Calculated properties

Zr3TaSi4Te4 (I4mm)
functional: SCAN+rVV10
average volume per atom: 22 A^3/atom